Relaxed structures from a DFT study of Bi on S's site in Ge4SeS3 (P-1)

They can include metastable forms and reference structures, such as a clean host or a free molecule. Learned potentials proposed many of the starting structures, and made any amorphous part.

A periodic cell (BiGe32S23Se8, charge -1), relaxed in r2SCAN+rVV10:
64
Lattice="2.3529 -11.3034 -0.0003 -11.5463 -0.0593 -0.0006 -3.515 2.8268 -10.6645" pbc="T T T"
Ge -1.081 -7.39 -9.51
Ge -6.813 -7.466 -9.447
Ge -10.295 -4.637 -9.402
Ge -4.49 -4.641 -9.407
Ge -8.012 -1.803 -9.427
Ge -2.255 -1.724 -9.441
Ge -11.483 0.998 -9.39
Ge -5.667 1.007 -9.403
S -9.196 -7.885 -9.099
S -3.427 -7.878 -9.075
S -6.874 -5.05 -9.097
S -12.681 -5.02 -9.115
S -10.391 -2.223 -9.092
S -4.625 -2.196 -9.094
S -13.856 0.617 -9.096
S -8.063 0.6 -9.083
Se -0.563 -7.714 -7.023
S -9.737 -5.044 -7.039
S -3.96 -5.032 -7.026
S -10.926 0.6 -7.03
S -5.165 0.609 -7.041
Se -6.312 -7.825 -6.94
Se -7.515 -2.173 -6.929
Se -1.765 -2.1 -6.939
Ge -9.609 -7.443 -6.735
Ge -3.795 -7.426 -6.706
Ge -7.369 -4.691 -6.725
Ge -1.593 -4.637 -6.708
Ge -10.803 -1.788 -6.716
Ge -4.993 -1.78 -6.724
Ge -8.545 0.953 -6.701
Ge -2.825 1.068 -6.629
Ge -4.409 -9.581 -3.984
Ge -7.663 -6.81 -3.97
Ge -1.893 -6.511 -3.99
Ge -11.074 -3.888 -3.955
Ge -9.98 -9.5 -3.889
Bi -1.687 -9.239 -3.943
Ge -5.307 -3.875 -3.947
Ge -8.891 -1.153 -3.926
Ge -3.16 -1.07 -3.855
S -7.554 -9.195 -3.65
Se -10.916 -6.363 -3.734
Se -5.142 -6.412 -3.744
Se -6.432 -0.779 -3.716
Se -12.207 -0.716 -3.731
S -8.723 -3.53 -3.634
S -2.968 -3.473 -3.603
S -4.665 -9.185 -1.589
S -8.054 -6.358 -1.592
S -2.288 -6.291 -1.6
S -5.802 -3.538 -1.58
S -0.048 -3.465 -1.589
S -9.301 -0.69 -1.569
S 1.187 -9.136 -1.509
S -3.498 -0.705 -1.483
Ge -7.045 -9.556 -1.29
Ge -4.66 -6.767 -1.253
Ge -8.18 -3.941 -1.282
Ge -2.433 -3.889 -1.252
Ge -1.214 -9.559 -1.212
Ge -10.426 -6.772 -1.221
Ge -5.876 -1.117 -1.209
Ge -0.122 -1.062 -1.234

A periodic cell (BiGe32S23Se8, charge +1), relaxed in r2SCAN+rVV10:
64
Lattice="2.3529 -11.3034 -0.0003 -11.5463 -0.0593 -0.0006 -3.515 2.8268 -10.6645" pbc="T T T"
Ge -8.034 -1.803 -9.465
Ge -12.543 -7.445 -9.411
Ge -6.83 -7.399 -9.428
Ge -10.286 -4.644 -9.366
Ge -4.543 -4.601 -9.376
Ge -2.252 -1.766 -9.445
Ge -11.435 1.01 -9.389
Ge -5.634 0.975 -9.376
S -9.18 -7.863 -9.079
S -3.366 -7.88 -9.098
S -12.675 -5.044 -9.072
S -6.919 -5.011 -9.077
S -10.406 -2.222 -9.102
S -4.639 -2.195 -9.111
S -13.845 0.605 -9.143
S -8.053 0.622 -9.134
Se -6.296 -7.82 -6.98
S -9.764 -5.061 -6.994
S -3.988 -5.01 -7.044
Se -7.533 -2.152 -6.959
S -10.94 0.612 -7.036
S -5.131 0.61 -7.021
Se -0.542 -7.805 -6.905
Se -1.769 -2.103 -6.941
Ge -8.55 0.947 -6.773
Ge -2.732 0.953 -6.783
Ge -9.576 -7.448 -6.681
Ge -3.804 -7.392 -6.724
Ge -7.395 -4.669 -6.693
Ge -1.608 -4.63 -6.7
Ge -10.798 -1.789 -6.733
Ge -5.017 -1.799 -6.722
Ge -4.434 -9.677 -4.197
Ge -1.956 -6.433 -3.992
Ge -11.072 -3.883 -3.975
Ge -5.365 -3.835 -3.979
Ge -8.852 -1.197 -4.001
Ge -7.748 -6.774 -3.949
Ge -10.031 -9.539 -3.774
Se -5.215 -6.381 -3.792
Ge -3.125 -0.998 -3.845
Se -10.973 -6.366 -3.707
S -8.716 -3.562 -3.657
S -3.006 -3.401 -3.666
Se -6.379 -0.816 -3.747
Se -12.168 -0.722 -3.717
S -7.637 -9.173 -3.644
Bi -1.789 -9.149 -3.572
S -4.53 -9.17 -1.776
S -8.108 -6.344 -1.578
S -2.369 -6.228 -1.62
S -5.81 -3.533 -1.592
S -0.056 -3.463 -1.604
S -9.241 -0.714 -1.617
S -3.444 -0.744 -1.465
S 1.232 -9.124 -1.421
Ge -6.933 -9.631 -1.321
Ge -4.715 -6.753 -1.327
Ge -8.198 -3.923 -1.287
Ge -2.471 -3.821 -1.301
Ge -10.472 -6.726 -1.198
Ge -11.611 -1.14 -1.225
Ge -5.862 -1.121 -1.198
Ge -1.039 -9.695 -0.862

A periodic cell (BiGe32S23Se8, charge +3), relaxed in r2SCAN+rVV10:
64
Lattice="2.3529 -11.3034 -0.0003 -11.5463 -0.0593 -0.0006 -3.515 2.8268 -10.6645" pbc="T T T"
Ge -12.535 -7.418 -9.436
Ge -6.838 -7.338 -9.444
Ge -4.563 -4.601 -9.365
Ge -13.749 -1.866 -9.435
Ge -8.006 -1.811 -9.416
Ge -5.589 0.949 -9.354
Ge -11.355 0.985 -9.399
Ge -10.305 -4.635 -9.342
S -13.761 0.571 -9.163
S -9.165 -7.862 -9.137
S -3.354 -7.893 -9.136
S -6.947 -4.954 -9.067
S -10.384 -2.22 -9.063
S -4.608 -2.202 -9.114
S -8.002 0.622 -9.106
S -12.7 -5.043 -9.039
Se -6.331 -7.785 -6.997
Se -0.542 -7.825 -6.971
S -9.787 -5.035 -6.996
S -4.023 -4.996 -7.031
S -10.88 0.622 -7.025
S -5.057 0.635 -7.022
Se -7.5 -2.111 -6.924
Se -1.731 -2.119 -6.918
Ge -3.842 -7.375 -6.759
Ge -2.665 0.949 -6.805
Ge -8.521 0.995 -6.793
Ge -9.589 -7.432 -6.736
Ge -7.419 -4.641 -6.674
Ge -1.649 -4.641 -6.687
Ge -10.757 -1.785 -6.711
Ge -4.977 -1.774 -6.727
Ge -4.923 -9.328 -4.178
Ge -2.139 -6.41 -4.054
Ge -11.133 -3.916 -3.994
Ge -5.358 -3.768 -4.032
Ge -8.9 -1.144 -3.983
Ge -7.832 -6.765 -3.934
Ge -2.925 -1.116 -3.881
Ge -9.946 -9.621 -3.842
Se -11.174 -6.475 -3.77
Se -6.252 -0.418 -3.807
Se -5.321 -6.303 -3.748
S -8.763 -3.505 -3.706
S -2.929 -3.529 -3.706
Se -11.981 -0.816 -3.687
S -7.586 -9.174 -3.542
Bi -2.107 -9.354 -3.44
S -4.545 -9.07 -1.721
S -2.419 -6.339 -1.657
S -5.836 -3.459 -1.666
S -8.205 -6.302 -1.598
S 0.003 -3.571 -1.596
S -9.129 -0.763 -1.578
S 1.226 -9.163 -1.485
S -3.325 -0.889 -1.487
Ge -4.779 -6.678 -1.262
Ge 0.979 -6.699 -1.252
Ge -8.248 -3.873 -1.331
Ge -2.4 -3.904 -1.299
Ge -5.792 -1.083 -1.263
Ge -6.914 -9.702 -1.131
Ge -11.502 -1.233 -1.134
Ge -0.942 -9.872 -0.756

A periodic cell (BiGe32S23Se8, atomic moments summing to 0.7 μB), relaxed in r2SCAN+rVV10:
64
Lattice="2.3529 -11.3034 -0.0003 -11.5463 -0.0593 -0.0006 -3.515 2.8268 -10.6645" pbc="T T T"
Ge -12.598 -7.453 -9.46
Ge -6.822 -7.424 -9.445
Ge -10.29 -4.644 -9.382
Ge -4.515 -4.624 -9.393
Ge -8.025 -1.801 -9.443
Ge -2.249 -1.761 -9.435
Ge -11.453 1.004 -9.387
Ge -5.666 1.005 -9.395
S -9.186 -7.875 -9.087
S -3.404 -7.873 -9.08
S -12.679 -5.037 -9.095
S -6.9 -5.022 -9.084
S -10.399 -2.226 -9.091
S -4.627 -2.201 -9.102
S -13.849 0.6 -9.124
S -8.068 0.615 -9.105
Se -6.31 -7.819 -6.966
Se -0.547 -7.771 -6.964
S -9.751 -5.055 -7.014
S -3.975 -5.02 -7.035
S -10.935 0.606 -7.027
S -5.146 0.611 -7.038
Se -7.524 -2.159 -6.943
Se -1.763 -2.106 -6.932
Ge -9.588 -7.447 -6.704
Ge -3.805 -7.412 -6.719
Ge -7.382 -4.678 -6.706
Ge -1.602 -4.64 -6.706
Ge -10.796 -1.789 -6.715
Ge -5.007 -1.788 -6.721
Ge -8.551 0.959 -6.734
Ge -2.772 0.995 -6.743
Ge -4.456 -9.611 -4.071
Ge -7.697 -6.792 -3.956
Ge -1.91 -6.467 -3.987
Ge -11.069 -3.885 -3.958
Ge -5.323 -3.859 -3.957
Ge -8.883 -1.173 -3.954
Ge -3.142 -1.059 -3.867
Ge -9.994 -9.516 -3.849
Bi -1.731 -9.198 -3.831
Se -5.17 -6.398 -3.761
Se -10.933 -6.361 -3.717
Se -6.418 -0.782 -3.737
Se -12.193 -0.72 -3.721
S -7.584 -9.183 -3.645
S -8.716 -3.542 -3.641
S -2.977 -3.457 -3.616
S -4.633 -9.188 -1.667
S -8.069 -6.352 -1.581
S -2.314 -6.283 -1.607
S -5.804 -3.527 -1.584
S -0.044 -3.466 -1.591
S -9.28 -0.703 -1.587
S 1.203 -9.131 -1.476
S -3.481 -0.714 -1.488
Ge -7.006 -9.589 -1.295
Ge -4.681 -6.766 -1.281
Ge -8.182 -3.931 -1.28
Ge -2.439 -3.876 -1.261
Ge -10.438 -6.75 -1.211
Ge -11.645 -1.133 -1.228
Ge -5.878 -1.106 -1.22
Ge -1.137 -9.612 -1.122

A periodic cell (BiGe32S23Se8, charge +2, atomic moments summing to 0.7 μB), relaxed in r2SCAN+rVV10 with forces of up to 0.11 eV/Å left:
64
Lattice="2.3529 -11.3034 -0.0003 -11.5463 -0.0593 -0.0006 -3.515 2.8268 -10.6645" pbc="T T T"
Ge -8.043 -1.809 -9.461
Ge -12.548 -7.457 -9.405
Ge -6.832 -7.382 -9.432
Ge -10.298 -4.652 -9.356
Ge -4.561 -4.591 -9.375
Ge -2.245 -1.795 -9.433
Ge -11.41 0.996 -9.387
Ge -5.645 0.976 -9.385
S -13.822 0.577 -9.161
S -9.169 -7.873 -9.078
S -3.372 -7.876 -9.117
S -6.927 -4.994 -9.065
S -10.412 -2.233 -9.089
S -4.641 -2.193 -9.111
S -8.057 0.621 -9.143
S -12.678 -5.068 -9.014
Se -6.31 -7.817 -6.99
S -9.769 -5.068 -7.002
S -4.015 -5.011 -7.048
Se -7.539 -2.14 -6.959
S -10.929 0.6 -7.026
S -5.123 0.62 -7.037
Se -0.542 -7.833 -6.915
Se -1.771 -2.118 -6.912
Ge -8.545 0.947 -6.784
Ge -2.724 0.928 -6.807
Ge -9.575 -7.456 -6.688
Ge -3.821 -7.402 -6.747
Ge -7.407 -4.656 -6.679
Ge -1.667 -4.635 -6.668
Ge -10.797 -1.8 -6.72
Ge -5.029 -1.782 -6.72
Ge -4.512 -9.607 -4.204
Ge -7.759 -6.763 -3.965
Ge -1.94 -6.442 -3.978
Ge -11.067 -3.851 -3.978
Ge -5.369 -3.806 -3.995
Ge -8.855 -1.172 -4.02
Ge -3.053 -1.013 -3.851
Ge -9.999 -9.543 -3.787
Se -5.242 -6.346 -3.787
Se -6.379 -0.748 -3.777
Se -11.007 -6.358 -3.74
S -8.716 -3.541 -3.677
S -2.981 -3.42 -3.693
Se -12.127 -0.731 -3.703
S -7.619 -9.165 -3.646
Bi -1.811 -9.228 -3.648
S -4.531 -9.146 -1.781
S -8.137 -6.324 -1.595
S -2.386 -6.22 -1.641
S -5.812 -3.504 -1.615
S -0.031 -3.481 -1.606
S -9.207 -0.711 -1.62
S -3.427 -0.736 -1.486
S 1.24 -9.101 -1.431
Ge -6.925 -9.627 -1.317
Ge -4.74 -6.739 -1.322
Ge -8.203 -3.901 -1.301
Ge -2.45 -3.804 -1.304
Ge 1.054 -6.651 -1.208
Ge -11.56 -1.149 -1.188
Ge -5.856 -1.093 -1.226
Ge -1.021 -9.667 -0.868

A periodic cell (BiGe32S23Se8, charge -1), relaxed in r2SCAN+rVV10 with forces of up to 0.28 eV/Å left:
64
Lattice="2.3529 -11.3034 -0.0003 -11.5463 -0.0593 -0.0006 -3.515 2.8268 -10.6645" pbc="T T T"
Ge -1.135 -7.632 -9.457
Ge -6.894 -7.4 -9.442
Ge -10.065 -4.604 -9.353
Ge -13.743 -1.858 -9.399
Ge -7.986 -1.764 -9.4
Ge -11.49 1.031 -9.379
Bi -12.796 -4.955 -9.258
Ge -5.716 1.024 -9.338
Ge -4.451 -4.673 -9.249
S -3.508 -7.908 -9.059
S -9.267 -7.844 -9.092
S -6.914 -5 -9.059
S -4.55 -2.253 -9.064
S -10.316 -2.191 -9.081
S -8.082 0.629 -9.053
S -13.834 0.572 -9.045
Se -0.609 -7.816 -6.963
S -9.724 -5.02 -6.986
S -10.938 0.618 -7.021
S -5.138 0.599 -6.991
Se -6.397 -7.799 -6.939
S -4.075 -5.012 -6.871
Se -7.468 -2.153 -6.913
Se -1.724 -2.077 -6.874
Ge -9.654 -7.429 -6.705
Ge -3.887 -7.426 -6.67
Ge -7.351 -4.686 -6.681
Ge -10.76 -1.783 -6.708
Ge -4.965 -1.786 -6.699
Ge -8.582 0.991 -6.691
Ge -2.757 0.983 -6.673
Ge -1.679 -4.595 -6.495
Ge -9.927 -9.536 -4.027
Ge -4.138 -9.506 -3.981
Ge -7.683 -6.757 -4.011
Ge -1.893 -6.725 -4.013
Ge -11.115 -3.895 -4.021
Ge -5.333 -3.859 -3.98
Ge -8.902 -1.104 -3.956
Ge -3.12 -1.074 -3.977
Se -10.939 -6.403 -3.786
Se -12.155 -0.754 -3.781
S -7.548 -9.158 -3.693
S -1.766 -9.154 -3.685
Se -5.175 -6.384 -3.738
S -8.731 -3.496 -3.675
S -2.973 -3.471 -3.659
Se -6.387 -0.726 -3.737
S 1.145 -9.149 -1.668
S -8.065 -6.316 -1.651
S -4.62 -9.168 -1.609
S -2.279 -6.304 -1.626
S -5.799 -3.506 -1.605
S -0.047 -3.485 -1.645
S -9.296 -0.673 -1.589
S -3.491 -0.651 -1.592
Ge -7.026 -9.547 -1.321
Ge -1.233 -9.531 -1.33
Ge -8.195 -3.916 -1.324
Ge -2.404 -3.905 -1.304
Ge -0.134 -1.055 -1.257
Ge -10.419 -6.787 -1.206
Ge -4.661 -6.749 -1.231
Ge -5.861 -1.093 -1.248

A periodic cell (BiGe32S23Se8, charge +1), relaxed in r2SCAN+rVV10 with forces of up to 0.23 eV/Å left:
64
Lattice="2.3529 -11.3034 -0.0003 -11.5463 -0.0593 -0.0006 -3.515 2.8268 -10.6645" pbc="T T T"
Ge -4.806 -4.451 -9.914
Ge -2.265 -1.782 -9.452
Ge -1.057 -7.636 -9.443
Ge -6.851 -7.414 -9.442
Ge -8.049 -1.764 -9.363
Ge -5.685 0.904 -9.33
Ge -11.457 1.019 -9.347
Bi -1.564 -4.932 -9.161
S -4.658 -2.16 -9.158
S -3.397 -8.028 -9.088
S -9.201 -7.856 -9.07
S -7.045 -4.986 -9.131
Ge -10.29 -4.577 -9.132
S -10.385 -2.187 -9.003
S -13.831 0.602 -9.041
S -8.07 0.632 -9.038
S -3.617 -5.126 -7.222
Se -0.552 -7.778 -6.951
Se -6.269 -7.739 -6.953
S -5.118 0.532 -6.98
S -10.93 0.666 -6.984
S -9.657 -5.029 -6.892
Se -7.52 -2.134 -6.895
Se -1.784 -2.04 -6.862
Ge -9.57 -7.468 -6.698
Ge -3.707 -7.512 -6.742
Ge -7.273 -4.648 -6.722
Ge -4.992 -1.859 -6.743
Ge -8.556 1.04 -6.674
Ge -2.745 0.977 -6.672
Ge -10.809 -1.724 -6.628
Ge -1.775 -4.388 -5.876
Ge -9.884 -9.553 -4.04
Ge -4.17 -9.519 -3.996
Ge -7.696 -6.786 -3.965
Ge -1.912 -6.787 -3.962
Ge -11.027 -3.875 -3.955
Ge -8.844 -1.13 -3.957
Ge -3.074 -1.031 -4.014
Ge -5.418 -3.846 -3.937
Se -10.966 -6.416 -3.831
S -7.521 -9.177 -3.691
S -1.77 -9.159 -3.713
Se -5.201 -6.361 -3.728
S -2.979 -3.48 -3.706
Se -12.116 -0.763 -3.747
Se -6.345 -0.731 -3.731
S -8.661 -3.543 -3.643
S 1.136 -9.128 -1.674
S -4.628 -9.162 -1.617
S -8.128 -6.375 -1.573
S -5.789 -3.509 -1.567
S -0.005 -3.51 -1.601
S -9.24 -0.709 -1.586
S -3.461 -0.674 -1.62
S -2.356 -6.317 -1.542
Ge -1.222 -9.581 -1.373
Ge -10.516 -6.773 -1.354
Ge -7.012 -9.585 -1.315
Ge -8.189 -3.937 -1.266
Ge -2.361 -3.861 -1.26
Ge -4.79 -6.769 -1.219
Ge -11.602 -1.113 -1.226
Ge -5.845 -1.08 -1.233

A periodic cell (BiGe32S23Se8, charge +3), relaxed in r2SCAN+rVV10:
64
Lattice="2.3529 -11.3034 -0.0003 -11.5463 -0.0593 -0.0006 -3.515 2.8268 -10.6645" pbc="T T T"
Ge -1.531 -7.543 -10.365
Ge -4.78 -4.403 -9.901
Ge -6.843 -7.422 -9.466
Ge -8.02 -1.758 -9.358
Ge -2.299 -1.718 -9.389
Ge -5.761 0.937 -9.394
Ge -11.441 1.018 -9.348
S -3.578 -7.986 -9.248
S -4.694 -2.082 -9.161
S -13.875 0.661 -9.162
S -9.196 -7.87 -9.093
S -6.998 -4.972 -9.141
Ge -10.101 -4.571 -9.111
S -8.124 0.627 -9.056
S -10.364 -2.247 -9.012
Bi -12.822 -5.369 -8.717
S -3.68 -5.026 -7.211
Se -6.281 -7.742 -6.974
Se -0.558 -7.411 -6.993
S -10.926 0.648 -6.973
S -5.144 0.676 -7.029
S -9.508 -5.023 -6.857
Se -7.502 -2.123 -6.889
Ge -2.829 1.225 -6.863
Ge -3.727 -7.434 -6.821
Se -1.816 -1.932 -6.835
Ge -9.554 -7.43 -6.74
Ge -7.129 -4.631 -6.723
Ge -5.003 -1.737 -6.745
Ge -8.545 1.025 -6.678
Ge -10.818 -1.741 -6.626
Ge -1.902 -4.262 -5.702
Ge -9.788 -9.653 -4.126
Ge -4.196 -9.507 -4.019
Ge -7.662 -6.848 -3.957
Ge -10.977 -3.982 -3.953
Ge -8.836 -1.215 -3.993
Ge -3.125 -0.983 -3.998
Ge -1.872 -6.762 -3.923
Ge -5.497 -3.849 -3.93
Se -6.356 -0.726 -3.755
S -7.471 -9.263 -3.695
S -1.788 -9.132 -3.746
Se -10.924 -6.503 -3.709
Se -5.169 -6.363 -3.707
S -3.063 -3.421 -3.669
Se -12.113 -0.841 -3.749
S -8.623 -3.626 -3.635
S 1.09 -9.211 -1.66
S -4.609 -9.198 -1.625
S -8.057 -6.444 -1.557
S 0.022 -3.616 -1.576
S -5.796 -3.522 -1.556
S -9.208 -0.785 -1.606
S -3.526 -0.642 -1.631
S -2.35 -6.318 -1.504
Ge -1.36 -9.565 -1.394
Ge -6.977 -9.653 -1.33
Ge -10.404 -6.839 -1.263
Ge -8.171 -3.987 -1.252
Ge -11.523 -1.274 -1.336
Ge -4.785 -6.795 -1.211
Ge -2.354 -3.885 -1.199
Ge -5.907 -1.095 -1.249

A periodic cell (BiGe32S23Se8, atomic moments summing to 0.7 μB), relaxed in r2SCAN+rVV10:
64
Lattice="2.3529 -11.3034 -0.0003 -11.5463 -0.0593 -0.0006 -3.515 2.8268 -10.6645" pbc="T T T"
Ge -1.168 -7.637 -9.531
Ge -6.859 -7.414 -9.451
Ge -10.049 -4.577 -9.395
Ge -7.986 -1.752 -9.408
Ge -11.466 1.003 -9.383
Ge -2.193 -1.817 -9.315
Ge -5.728 1.026 -9.347
Ge -4.439 -4.643 -9.236
S -9.234 -7.868 -9.118
S -3.516 -7.901 -9.06
Bi -12.772 -4.979 -9.104
S -6.877 -5.005 -9.069
S -10.319 -2.182 -9.082
S -4.552 -2.233 -9.06
S -13.829 0.559 -9.062
S -8.089 0.634 -9.056
Se -0.594 -7.763 -7.029
S -9.723 -5.042 -7.032
S -10.928 0.608 -7.016
S -5.143 0.616 -7
Se -6.379 -7.803 -6.944
S -4.105 -4.993 -6.863
Se -7.482 -2.157 -6.915
Ge -9.629 -7.449 -6.757
Se -1.749 -2.031 -6.808
Ge -3.881 -7.425 -6.665
Ge -7.359 -4.688 -6.689
Ge -10.748 -1.786 -6.703
Ge -4.986 -1.772 -6.689
Ge -8.569 0.986 -6.687
Ge -2.777 1.025 -6.696
Ge -1.783 -4.519 -6.358
Ge -9.896 -9.562 -4.031
Ge -4.155 -9.507 -3.983
Ge -7.664 -6.781 -4.007
Ge -1.914 -6.724 -4
Ge -11.099 -3.898 -3.997
Ge -5.357 -3.854 -3.954
Ge -8.896 -1.11 -3.951
Ge -3.12 -1.053 -3.957
Se -10.939 -6.427 -3.833
Se -12.142 -0.78 -3.761
S -7.523 -9.184 -3.692
S -1.778 -9.134 -3.715
Se -5.166 -6.384 -3.745
S -8.73 -3.513 -3.675
Se -6.382 -0.726 -3.741
S -2.987 -3.453 -3.648
S 1.142 -9.143 -1.674
S -4.609 -9.165 -1.608
S -8.088 -6.351 -1.643
S -2.262 -6.311 -1.628
S -5.825 -3.507 -1.588
S -0.022 -3.52 -1.637
S -9.276 -0.689 -1.583
S -3.503 -0.631 -1.585
Ge -7.012 -9.559 -1.32
Ge -1.249 -9.515 -1.348
Ge -10.477 -6.781 -1.345
Ge -8.211 -3.935 -1.314
Ge -2.391 -3.908 -1.299
Ge -11.652 -1.14 -1.253
Ge -4.649 -6.748 -1.244
Ge -5.88 -1.081 -1.249

A periodic cell (BiGe32S23Se8, charge +2, atomic moments summing to 0.7 μB), relaxed in r2SCAN+rVV10 with forces of up to 0.14 eV/Å left:
64
Lattice="2.3529 -11.3034 -0.0003 -11.5463 -0.0593 -0.0006 -3.515 2.8268 -10.6645" pbc="T T T"
Ge -1.566 -7.396 -10.365
Ge -6.809 -7.448 -9.452
Ge -8.022 -1.806 -9.395
Ge -2.278 -1.731 -9.378
Ge -11.429 1.007 -9.39
Ge -5.783 1.01 -9.428
Ge -10 -4.664 -9.304
Ge -4.454 -4.559 -9.291
S -3.599 -7.903 -9.239
S -13.869 0.654 -9.188
S -9.19 -7.881 -9.108
S -6.809 -5.017 -9.058
S -10.364 -2.287 -9.067
S -4.649 -2.133 -9.109
S -8.128 0.597 -9.086
Bi -12.634 -5.293 -8.703
S -5.182 0.734 -7.078
Se -6.306 -7.816 -6.956
Se -0.524 -7.462 -7.041
S -9.551 -5.079 -6.974
S -10.932 0.588 -7.013
S -4.132 -4.948 -6.881
Se -7.5 -2.159 -6.91
Ge -2.844 1.232 -6.885
Ge -3.795 -7.381 -6.778
Se -1.819 -1.916 -6.847
Ge -9.532 -7.463 -6.744
Ge -7.2 -4.684 -6.657
Ge -10.805 -1.807 -6.697
Ge -5.019 -1.673 -6.724
Ge -8.556 0.962 -6.708
Ge -2.004 -4.303 -5.903
Ge -9.825 -9.635 -4.071
Ge -4.196 -9.513 -4.021
Ge -11.026 -3.948 -3.982
Ge -5.417 -3.883 -3.967
Ge -8.86 -1.181 -4.021
Ge -3.103 -1 -3.994
Ge -7.67 -6.818 -3.949
Ge -1.914 -6.718 -3.948
Se -10.934 -6.474 -3.779
Se -6.366 -0.736 -3.779
S -7.509 -9.233 -3.662
S -1.809 -9.11 -3.745
Se -5.169 -6.403 -3.71
S -8.674 -3.583 -3.673
S -2.999 -3.428 -3.693
Se -12.116 -0.814 -3.674
S 1.04 -9.113 -1.651
S -4.594 -9.207 -1.627
S -8.102 -6.404 -1.575
S -2.267 -6.352 -1.572
S 0.05 -3.628 -1.581
S -5.798 -3.531 -1.602
S -9.202 -0.767 -1.612
S -3.536 -0.641 -1.64
Ge -1.399 -9.538 -1.378
Ge -6.963 -9.651 -1.313
Ge -10.502 -6.703 -1.302
Ge -8.169 -3.968 -1.291
Ge -5.901 -1.111 -1.277
Ge -4.677 -6.787 -1.211
Ge -2.32 -3.97 -1.204
Ge -11.511 -1.244 -1.233

A periodic cell (BiGe32S23Se8, charge +5), relaxed in r2SCAN+rVV10 with forces of up to 0.13 eV/Å left:
64
Lattice="2.3529 -11.3034 -0.0003 -11.5463 -0.0593 -0.0006 -3.515 2.8268 -10.6645" pbc="T T T"
Ge -1.436 -7.492 -10.318
Ge -10.296 -4.23 -10.337
Ge -4.811 -4.556 -9.722
Ge -2.321 -1.669 -9.486
Ge -6.925 -7.429 -9.375
Ge -8.055 -1.692 -9.409
Ge -5.746 0.971 -9.353
S -10.408 -2.123 -9.254
Ge -11.452 1.043 -9.335
S -3.472 -7.976 -9.243
S -4.739 -2.147 -9.218
S -7.093 -4.994 -9.114
S -13.879 0.689 -9.114
S -8.095 0.678 -9.06
S -9.266 -7.871 -8.988
Bi -12.228 -5.459 -8.162
S -3.65 -5.067 -7.285
S -10.901 0.563 -6.979
S -5.166 0.618 -7.027
Se -6.278 -7.742 -6.904
Se -7.646 -2.114 -6.935
Se -1.846 -1.952 -6.901
Ge -3.699 -7.424 -6.797
S -9.804 -5.133 -6.81
Ge -7.471 -4.637 -6.762
Ge -10.807 -1.837 -6.772
Ge -5.128 -1.776 -6.772
Ge -2.803 0.973 -6.778
Se -0.55 -7.68 -6.668
Ge -8.535 1.007 -6.669
Ge -9.533 -7.487 -6.606
Ge -2.021 -4.201 -5.709
Ge -9.802 -9.598 -4.053
Ge -4.099 -9.517 -4.065
Ge -7.586 -6.901 -4.113
Ge -8.811 -1.202 -4.071
Ge -5.463 -3.807 -3.98
Ge -3.107 -0.994 -4.001
Ge -1.811 -6.764 -3.904
Ge -11.013 -3.955 -3.874
Se -6.323 -0.731 -3.767
S -7.449 -9.273 -3.728
Se -5.14 -6.354 -3.7
S -8.66 -3.602 -3.65
S -3.052 -3.421 -3.677
Se -12.115 -0.772 -3.654
S -1.726 -9.137 -3.65
Se -10.908 -6.451 -3.5
S -4.576 -9.231 -1.64
S -8.088 -6.345 -1.565
S -5.785 -3.501 -1.61
S -9.172 -0.747 -1.637
S -3.491 -0.682 -1.64
S 1.131 -9.16 -1.54
Ge -6.942 -9.651 -1.401
S -2.395 -6.393 -1.424
S 0.069 -3.468 -1.417
Ge -1.333 -9.61 -1.296
Ge -4.692 -6.897 -1.332
Ge -8.157 -3.817 -1.266
Ge -11.449 -1.163 -1.292
Ge -5.871 -1.088 -1.239
Ge -10.43 -6.81 -1.06
Ge -2.277 -3.955 -0.731

A periodic cell (BiGe32S23Se8, charge +4, atomic moments summing to 0.7 μB), relaxed in r2SCAN+rVV10 with forces of up to 0.10 eV/Å left:
64
Lattice="2.3529 -11.3034 -0.0003 -11.5463 -0.0593 -0.0006 -3.515 2.8268 -10.6645" pbc="T T T"
Ge -1.573 -7.505 -10.41
Ge -4.862 -4.346 -9.974
Ge -6.895 -7.409 -9.477
Ge -7.972 -1.748 -9.361
Ge -2.287 -1.724 -9.396
Ge -5.737 0.939 -9.417
S -3.576 -7.999 -9.282
Ge -11.416 0.977 -9.346
Ge -9.811 -4.65 -9.166
S -4.703 -2.063 -9.189
S -13.844 0.648 -9.155
S -9.21 -7.918 -9.064
S -7.142 -4.938 -9.133
S -8.087 0.628 -9.077
S -10.295 -2.338 -9.048
Bi -12.703 -5.438 -8.631
S -3.598 -5.047 -7.304
S -5.127 0.659 -7.063
Se -6.283 -7.726 -7
S -10.876 0.589 -6.983
Se -0.537 -7.473 -6.925
Se -7.51 -2.105 -6.877
Ge -2.802 1.161 -6.853
Ge -3.723 -7.445 -6.849
S -9.539 -5.053 -6.809
Se -1.785 -1.928 -6.843
Ge -4.999 -1.749 -6.76
Ge -9.516 -7.468 -6.7
Ge -7.182 -4.62 -6.666
Ge -10.756 -1.804 -6.672
Ge -8.511 1.032 -6.695
Ge -1.897 -4.239 -5.7
Ge -9.812 -9.627 -4.103
Ge -4.229 -9.497 -4.017
Ge -8.842 -1.219 -4.016
Ge -3.135 -0.976 -4.005
Ge -7.701 -6.833 -3.935
Ge -1.878 -6.761 -3.947
Ge -10.982 -3.96 -3.936
Ge -5.506 -3.821 -3.928
S -7.496 -9.25 -3.687
S -1.818 -9.13 -3.745
Se -10.947 -6.48 -3.653
Se -5.198 -6.342 -3.735
S -3.064 -3.418 -3.662
Se -12.142 -0.805 -3.691
Se -6.376 -0.708 -3.738
S -8.627 -3.622 -3.626
S -4.665 -9.169 -1.619
S 1.045 -9.175 -1.65
S -5.795 -3.519 -1.553
S -9.209 -0.79 -1.611
S -3.545 -0.632 -1.646
S -8.079 -6.446 -1.527
S -2.387 -6.288 -1.513
S 0.025 -3.577 -1.545
Ge -1.411 -9.558 -1.4
Ge -7.014 -9.663 -1.34
Ge -4.828 -6.754 -1.261
Ge -11.492 -1.25 -1.311
Ge -10.427 -6.816 -1.217
Ge -8.164 -3.985 -1.237
Ge -2.363 -3.853 -1.185
Ge -5.909 -1.094 -1.234
